Simulation summary

HSE06 on r2SCAN geometries gives the recoil ejection of HfBr from the surface of initially bare monoclinic HfO2(-111), then modified (O replaced by 2 Br: 3.1 per nm²) (kick along the outward normal to the group HfBr as a whole with ligands that it shared with its neighbours, which has 4 Hf-O, 1 Hf-Br and 1 Br-Hf bonds to the surface and whose Hf lies 2.50 Å below the highest atom, 1.31 nm² cell at 0 K) (remark: not checked against measurements) a neutral HfBr removal energy at frozen geometry of 19.34 eV.